| crystal | symmetry | case | theory | remark | result | experiment |
|---|---|---|---|---|---|---|
| VAu5 | P2/m | - | DFT-PBEsol | - | total magnetic moment per atom 0.0 Bohr magnetons per atom | - |
| MgHg4Te5 | I-4m2 | - | PET-MAD-S 1.6 (machine-learned potential) | - | isotropic average of the lattice thermal conductivity tensor at 300 K 1.117 W m⁻¹ K⁻¹; lattice thermal conductivity perpendicular to the c axis at 300 K 1.225 W m⁻¹ K⁻¹; orientation-averaged phonon thermal conductivity at 300 K for isotopically pure material 1.124 W m⁻¹ K⁻¹ | - |
| L12 TiAl3 | Pm-3m | +1% uniaxial strain along [110] | HSE12s | - | wavenumber of the lowest-lying optical phonon at the Brillouin zone centre (negative if imaginary) 266.6 cm^-1 | - |
| Ba5Bi2OSe | P4/mmm | - | DFT-HSE06 | - | calculated minimum vertical band gap 1.030 eV | - |
| Ca2PtP | Amm2 | - | PET-OMat-S (machine-learned potential) | - | bulk modulus B0 58 GPa | - |
| ZnAsS3 | C2/m | biaxially strained by +0.5% in the (001) plane | PBEsol+D3(BJ) | - | ΔE vs. the undeformed cell 0.371 meV atom⁻¹; average in-plane stress (tensile positive) 0.744 GPa | - |
| SnSe2 | Fd-3m | - | mBEEF | - | formation energy from the elements -0.3 eV/atom | SnSe2 (P-3m1): formation enthalpy -125 kJ/mol (298 K) |
| NaCaLaBr6 | P3 | - | PET-OMat-S (machine-learned potential) | - | volume per atom 29 Å3/atom | - |
| InMoO4F | C2/m | - | PET-OMAD-S (machine-learned potential) | - | volume per atom 17 Å3/atom | - |
| CaZr2TeO8 | Cmmm | biaxially strained by -3% in the (001) plane | DFT-HSE06 | - | maximum distance from Te to its first-shell neighbors 1.921 Å; (001) out-of-plane strain 2.155 % | - |
| Rb2AgAlCl6 | Fm-3m | - | PET-OMAD-S (machine-learned potential) | - | volume per atom 25 Å3/atom | - |
| PtGe2 | Pnnm | +2.4% axial strain in the [001] direction | DFT-r2SCAN | - | maximum distance from Ge to its first-shell neighbors 2.539 Å; mean transverse strain ε_trans -0.624 % | - |
| AuPd | I41/amd | - | PBEsol+DMFT | - | largest screened d-shell local moment in the paramagnetic phase 0.030 Bohr magnetons; max. d-shell μ_inst 0.644 Bohr magnetons; effective mass enhancement 1.054 | - |
| Sn3WS2Se3 | P3m1 | - | rVV10 | without LO-TO splitting | highest-frequency Γ mode without LO–TO splitting 330 cm^-1 | - |
| Cd6Te5Se | Cm | (010) biaxial strain, ε∥ = +2.25%, ε⊥ = 0 | bond-order (force field) | - | ΔE vs. the undeformed cell 8.896 meV atom⁻¹; average in-plane stress (tensile positive) 1.845 GPa | - |
| Na2ClI | I-42d | - | DFT-PBEsol | - | direction-averaged optical dielectric constant 2.481; long-wavelength index of refraction (isotropic average) 1.575; signed birefringence (nε − nω) 0.004 | - |
| B19 TiPt | - | +3% axial strain in the [001] direction | DFT-r2SCAN | - | maximum distance from Ti to its first-shell neighbors 3.020 Å; mean transverse strain ε_trans -0.758 % | - |
| La2MnFeO6 | R-3 | - | DFT-PBEsol | - | density of states within about 0.2 eV of the Fermi energy 0.292 states/eV per atom; spin polarization P close to the Fermi level -99.78 %; maximum local spin moment 3.330 Bohr magnetons | - |
| Pb4GeSn3 | P-43m | - | DFT-r2SCAN | - | unit cell dimension a 6.662 Å; crystal density 7.064 g/cc; average nearest-neighbor distance 2.838 Å | - |
| ZrTiV2O8 | P1 | - | DFT-HSE06 | - | volume per atom 10 Å3/atom | - |
| Al5N2PSbAs | Cm | - | DFT-PBEsol | - | formation energy from the elements -0.5 eV/atom | - |
| Nb3Ag2 | Fmmm | - | PET-OMat-S (machine-learned potential) | - | volume per atom 18 Å3/atom | - |
| Rb2HfCl6 | R-3 | - | SG4 | - | volume per atom 30 Å3/atom | - |
| YScAg4 | C2/m | - | DFT-PBEsol | without LO-TO splitting | highest-frequency Γ mode without LO–TO splitting 225 cm^-1 | - |